{"formula": "bare buckled-dimer Si(100)-p(2×2) + F (16.9 nm⁻²)", "case": "recoil ejection of SiF3 from the surface, kick along the outward normal to the group SiF3 as a whole, which has 1 Si-Si bond to the surface and whose Si lies 0.67 Å below the highest atom, 1.18 nm² cell at 0 K", "xc": "r2SCAN molecular dynamics", "remark": "not checked against measurements", "estimated kinetic energy of outward center-of-mass motion of escaped SiF3 for a recoil of 4.183 eV [eV]": 0.19, "estimated kinetic energy of outward center-of-mass motion of escaped SiF3 for a recoil of 4.413 eV [eV]": 0.45}